First-principles data

Compound; Symmetry; System; observed; Method; Result
WC-type NbN; P-6m2; (11-20) surface, 4.4 Å film; -; MACE-MPA-0 (machine-learned potential); surface energy 2.49 J/m²
lonsdaleite (C); -; -; C (diamond, Fd-3m): bulk modulus 442 GPa (isothermal); DFT (r2SCAN); bulk modulus 451 GPa